{"formula": "SnMnTeO6", "sg": "P321", "xc": "r2SCAN+U", "centroid of the Mn-projected phonon DOS [cm⁻¹]": 184, "centroid of the Sn-projected phonon DOS [cm⁻¹]": 207, "centroid of the Te-projected phonon DOS [cm⁻¹]": 261, "centroid of the O-projected phonon DOS [cm⁻¹]": 467}
{"formula": "BeCd2O3", "sg": "Cmc21", "xc": "DFT-r2SCAN", "centroid of the Cd-projected phonon DOS [cm⁻¹]": 125, "centroid of the Be-projected phonon DOS [cm⁻¹]": 626, "centroid of the O-projected phonon DOS [cm⁻¹]": 431}
{"formula": "ZrPdF6", "sg": "R-3", "xc": "DFT-r2SCAN", "centroid of the Pd-projected phonon DOS [cm⁻¹]": 163, "centroid of the Zr-projected phonon DOS [cm⁻¹]": 235, "centroid of the F-projected phonon DOS [cm⁻¹]": 277}
{"formula": "VAlGa2O6", "sg": "C2/c", "xc": "r2SCAN+U", "centroid of the Ga-projected phonon DOS [cm⁻¹]": 255, "centroid of the Al-projected phonon DOS [cm⁻¹]": 403, "centroid of the V-projected phonon DOS [cm⁻¹]": 310, "centroid of the O-projected phonon DOS [cm⁻¹]": 504}